Computed values

- the reaction Rh(C2H4)2(Cp)* → Rh(C2H4)2* + (Cp)* on Rh(111) precovered with 7.6 CO per nm², 1.57 nm² cell: harmonic transition-state theory on RPBE//rev-vdW-DF2 (remark: any barrier to entering the layer is left out; DFT didn't follow the whole path; may be too fast, as any rise to the separated fragments isn't counted) log10(reaction probability per collision from the gas) at 300 °C, site blocking by the layer ignored -14.4